Calculated properties

Hf0.5Zr0.5O2 (polar orthorhombic Pca2₁) doped with Y on 6.25% of the cation sublattice and charge-balanced by vacancies on 1.56% of O sites, ε = 0% (biaxial), (001) film, Hf15Zr15Y2O63 SQS supercell, uniform P reversal, spacer and polar layers trading places by r2SCAN+rVV10 -> cell volume per cation at the saddle point 33.89 Å³, calculated band-gap energy (at the transition state) 4.1 eV
Be/O co-substituted B1-AlN (Be on 4.17% of cation sites, O on 4.17% of anion sites), zero stress, one Al46Be2N46O2 special quasirandom structure (SQS) by r2SCAN+rVV10 -> cell volume per cation 16.33 Å³
polar orthorhombic (Pca21) ZrO2 with Gd on 6.25% of the cation sites and compensating vacancies on 1.56% of the O sites, (001) film at -3% biaxial strain, one quasi-random Zr30Gd2O63 cell, uniform polarization reversal with oxygen crossing the cation planes, through Pbcm by r2SCAN+rVV10 (remark: 4f levels left out) -> cell volume per cation at the saddle point 33.04 Å³, calculated band-gap energy (at the transition state) 3.7 eV
wurtzite polymorph of AlN with As substituting for 8.33 of every 100 anions, σ = 0, Al48N44As4 supercell by r2SCAN+rVV10 -> cell volume per cation 22.20 Å³, c/a lattice parameter ratio 1.600, mean wurtzite u value 0.3824